Simulation summary

| formula | symmetry | functional | remark | enthalpy of mixing ΔH_mix with respect to pure Fm-3m copper and Fm-3m aluminum [meV per atom] |
|---|---|---|---|---|
| Al3Cu | Pm-3m, No. 221 | PBEsol | doubtful | -37.64 |
| AlCu | P4/mmm, No. 123 | PBEsol | doubtful: the cell and its end members may not have kept one structure | -161.3 |